Computed values

crystal, symmetry, case, theory, remark, result, experimental value
defect chalcopyrite mercury selenogallate, -, -, r²SCAN+rVV10, -, enthalpy of formation -0.59 eV atom⁻¹, -
ferric niobate, "C2/m, monoclinic", -, r²SCAN+rVV10, -, net magnetization 0.00 μB per atom, -
PbZrO4, P2/c, -, PBEsol, -, bulk modulus K 140 GPa, -
Na₂TiTeO₆, "R3, rhombohedral", -, r²SCAN+rVV10, -, volume per atom 12.2 Å³ per atom, -
Ge₃Se₄, "R3̄m, rhombohedral", -, r²SCAN+rVV10, -, shear elastic modulus 17 GPa; Young's modulus 46 GPa, -
TbNi₂Al, "P6₃/mmc, hexagonal", (0001)-oriented surface, "RPA, on RPBE's structures", -, CO adsorption energy E_ads calculated within the random-phase approximation (RPA) -2.03 eV, -
Zr₂Ta₃Ge₄, "P2₁/c, monoclinic", (113̄)-oriented surface, r2SCAN, -, electron work function 3.69 eV, -
sodium metatantalate, "Cmcm, orthorhombic", -, HSE06, -, theoretical minimum direct band gap 3.96 eV, "NaTaO3 (orthorhombic perovskite, Pnma): band gap 4.0 eV"
calcium selenogallate, "Fddd, orthorhombic", (112)-oriented surface, the study of adsorption in HSE06 (starting from r²SCAN's structures), -, adsorption energy E_ads of O at the HSE06 level 1.50 eV; adsorption energy E_ads of S at the HSE06 level 0.58 eV; E_ads(O) − E_ads(S) (HSE06) 0.93 eV, -
Ti₃₅Al₁₄C₂₁P, "R3, rhombohedral", without spin polarization, r2SCAN, -, density ρ 4.16 g/cm^3; cohesive energy per atom 6.14 eV atom⁻¹; total density of states (TDOS) at EF 0.337 per eV per atom, -
Sr₃Mg₄Ge₄, "Immm, orthorhombic", -, r2SCAN, -, enthalpy of formation -0.57 eV atom⁻¹, -
Pd₇SnP₂, "I4/mmm, tetragonal", -, the RPA on formation and cohesion (on r²SCAN's orbitals), from white Sn, formation energy from exact exchange plus RPA correlation (EXX+RPA) -0.51 eV atom⁻¹, -
Rb₂(OH)Br, "P2₁/m, monoclinic", -, r²SCAN+rVV10, -, net magnetization 0.00 μB per atom, -
Th₃AsN₃, "R3m, rhombohedral", -, HSE06, -, volume per atom 19.4 Å³ per atom, -
Cu₂ZrSn, "P6₃/mmc, hexagonal", (202̄3)-oriented surface, r2SCAN, -, surface energy 1.55 J m⁻², -
Ba₃ScBi₃, "Cmce, orthorhombic", beryllium dopant on a scandium site (Be_Sc), "r²SCAN+rVV10, against HSE06's band edges", -, acceptor level above the VBM 0.32 eV; distance of the deepest charge transition level from the closer band edge 0.32 eV; defect luminescence band maximum 0.68 eV; defect capture barrier Eb (classical) 0.48 eV, -
4H-stannic sulfide, "P6₃mc, hexagonal", iron dopant on a tin site (Fe_Sn), "the study of a defect (r²SCAN+rVV10, along one configuration coordinate)", -, defect luminescence FWHM at 300 K 0.28 eV; Huang-Rhys factor of the defect 7.4, -
Nd2SiS, Cmcm, (111) surface, r²SCAN+rVV10, -, electron work function 2.86 eV, -
AlRu₂O₆, "P321, trigonal", -, r2SCAN, -, bulk modulus K 247 GPa, -
Fe₃Co₄Si, "I4/mmm, tetragonal", -, r2SCAN, -, average vacancy-set energy 1.50 eV, -
cubic perovskite SrTaO₃, "Pm3̄m, cubic", chlorine interstitial defect (Clᵢ), r2SCAN, with the framework broken, binding energy for single-Cl insertion -0.63 eV, -
YNi₃, "R3̄m, rhombohedral", -, r2SCAN, -, bulk modulus K 144 GPa, -
SrPr4Sn15, P4/mmm, temperature: 1200, "PET-OMat, by classical dynamics at 300 K", -, "linear CTE at 300 K (MD, universal potential) 20.7 10⁻⁶/K", -
Ag3BiTe4, C2/m, (110) surface, r²SCAN+rVV10, -, electron work function 5.12 eV, -